* Rh$_{5}$Hf$_{4}$Mg (P4/mmm): r2SCAN distance between the nearest hafnium and rhodium atoms 2.73 Å, distance between the nearest magnesium and rhodium atoms 2.82 Å
* GaCo$_{2}$Dy$_{6}$ (Immm): r2SCAN Dy 5d projected DOS at the Fermi level (states/eV per Dy atom) 0.55, Co 3d projected DOS at the Fermi level (states/eV per Co atom) 0.43, Ga 4s projected DOS at the Fermi level (states/eV per Ga atom) 0.029, Ga 4p projected DOS at the Fermi level (states/eV per Ga atom) 0.27